- hexagonal Sb2Te [P-3m1], +1% biaxial strain in the (0001) plane, other dimensions held: revPBE (remark: doubtful) mean density of states in a window of roughly ±0.2 eV centred on E_F 0.073 states/eV per atom